First-principles data

crystal & system & theory & D(E) averaged from about 0.2 eV below to about 0.2 eV above E_F [states/eV per atom] \\
\hline
Mo5 Ti1 V6 & film, in (010) orientation,, t_film ≈ 13 Å, surface ∥ parent {110}_cubic, outermost V → Ta & HSE06 & 0.825 \\